First-principles data

Ti$_{4}$Bi$_{2}$Sb$_{5}$As (Amm2), +1.2% biaxial strain in the (010) plane
functional: GGA-PBEsol
remark: without LO-TO splitting
top optical phonon: 270 cm⁻¹

B4PAsSb2 (Amm2)
functional: HSE06
calculated smallest direct gap: 1.346 eV